First-principles data

According to DFT-PBEsol, Al₂CaGe₂ (space group P3̄m1) (using the YAl₂Ge₂ cell parameters) (remark: without LO-TO splitting) has a top optical phonon of 303 cm⁻¹.
According to DFT (r2SCAN), K₂CsCl₃ (space group P3̄m1) (remark: without LO-TO splitting) has a top optical phonon of 178 cm⁻¹.
According to DFT-PBEsol, MoTa₃N₄ (space group P6̄m2) (remark: without LO-TO splitting) has a top optical phonon of 626 cm⁻¹.
At the hybrid DFT (HSE06) level, ordered MgAs₀.₅P₃.₅ (space group P1) (biaxial ε∥ = +1%, (001) plane) (remark: without LO-TO splitting) shows a top optical phonon of 492 cm⁻¹.
According to DFT (r2SCAN), Ag₃ScAs₂O₈ (space group C2/m) (under uniaxial strain of +3% in the [010] direction) (remark: without LO-TO splitting) has a top optical phonon of 847 cm⁻¹.
According to MACE-MPA-0+D3(BJ) (machine-learned potential), α-Bi₂SeO₅ (remark: without LO-TO splitting) has a top optical phonon of 775 cm⁻¹.
At the DFT-PBEsol level, TaBi₂NaO₆ (space group R3) (biaxial ε∥ = -3%, (101̄0) plane) (remark: without LO-TO splitting) shows a top optical phonon of 720 cm⁻¹.
According to Stillinger-Weber (force field), ordered HgS₀.₇₅Se₀.₂₅ (space group Cm) (remark: without LO-TO splitting) has a top optical phonon of 346 cm⁻¹.